Calculated properties

AsIn<sub>2</sub>P<sub>2</sub>Sc (P-6m2, no. 187), at 3 GPa by PBE+D3(BJ) -> DOS within ~0.2 eV of E<sub>F</sub> 0.180 states/eV per atom